Calculations on AgLiSc2Se4 (space group Ima2, orthorhombic) with PET-OMat-S (machine-learned potential) yield a polycrystalline transverse sound velocity of 2.281 km s⁻¹ and a θD from elastic constants of 272.0 K.

Calculations on Ag4ScY (space group P4/mmm, tetragonal) with optB86b-vdW yield a DOS near EF (about ±0.2 eV) of 0.452 states/eV per atom.

With LDA, we obtain for a neutral Au-on-Ag antisite in Au2Ag (space group Pnma) (24-atom cell) a DOS near EF (about ±0.4 eV) of 0.270 states/eV per atom.

Calculations on the (010) face of InCa2 (space group Pnma, orthorhombic) (t_film = 5.3 Å) with r2SCAN yield an E_vac − EF of 2.82 eV.